Simulation summary

compound	system	theory	remark	computed widest gap near the Fermi level [eV]
tetragonal PbTiO$_3$	Si$_{\mathrm{Pb}}$ defect, sublattice concentration 1/8	r2SCAN0	doubtful	2.442